Q: What does ωB97M-V//ωB97X-D3(BJ) give for gaseous TaOCl2⁺ (cation of: dichlorooxotantalum)?
A: The lowest-energy spin multiplicity is 1.

Q: What does DFT-HSE06 give for NaBa2O (Cmme) (r2SCAN structure, axes a < c < b) (remark: without dispersion, so weakly bound layers or chains may lie too far apart)?
A: The ballistic-limit conductance per cross-sectional area, current crossing the (111) plane is 0.191 ×10¹⁵ S/m².

Task: estimate the RPBE on rescaled rev-vdW-DF2 geometries result for Co(0001) (FM state) with Br on one Co site 4.0 Å deep (remark: the same calculation in rev-vdW-DF2 missed its lab check on pure metals).
Answer: substitution energy with Br referenced to HBr(g) − ½ H2(g) and Co to ferromagnetic bulk Co 3.65 eV

Q: What does r2SCAN+rVV10//rev-vdW-DF2 give for the elementary step HCO* + * → CH* + O* on Pt(111) (remark: not checked against measurements)?
A: The ΔEr (each adsorbed species calculated separately) is 0.00 eV.

Q: What does ωB97X-D3(BJ) give for gaseous Sn(NMe2)4⁺ (doublet, cation of: tetrakis(dimethylamido)tin (TDMASn))?
A: The Hirshfeld charge on Sn is 0.71 e, the lowest net charge (Hirshfeld) on an individual dimethylamide ligand is -0.04 e, the highest Hirshfeld charge on an NMe2 ligand is 0.41 e, the Hirshfeld spin density on Sn is 0.02, the Hirshfeld spin population per dimethylamido ligand (lowest value) is 0.00 and the highest dimethylamido-group spin population (Hirshfeld) is 0.96.

Task: estimate the CCSD(T)//PBE0-D3(BJ) result for the gas-phase reaction [InBr3]2 → 2 InBr3.
Answer: enthalpy change of dissociation at 298 K 113.7 kJ mol⁻¹

Task: estimate the DFT-HSE06 result for an O vacancy with added S near the interface of amorphous SiO2 on amorphous InGaZnO4 (model 2) (1.2 Å into the amorphous InGaZnO4 from interface 1) (remark: one site in one model; its depth differs with its charge).
Answer: net spin moment of the cell at charge +2 0.00 μ_B, minimum bond length at the S atom (S–O bond), charge state +2 1.65 Å and IAO-based partial atomic charge on S at total charge +2 -0.03 e

Task: estimate the r2SCAN+rVV10 result for the reaction RuCpEt(CO)2 → Ru(C5H5)(CO)2* + Et* (RuCpEt(CO)2 = dicarbonyl(cyclopentadienyl)(ethyl)ruthenium) on bare C54-TiSi2(001) (1.57 nm² cell) (remark: the slab has a lower form).
Answer: Ru–C separation at the saddle point for the bond that breaks 2.93 Å and TS imaginary frequency (lower bound) 93 cm^-1